First-principles data

1. actinium aluminum oxide AcAlO₃ (No. 221): derived from a search for surface states (r²SCAN) (remark: may differ on a face or cut of like energy) semi-local surface gap normalised to the bulk value, Eg,surf/Eg,bulk 97 %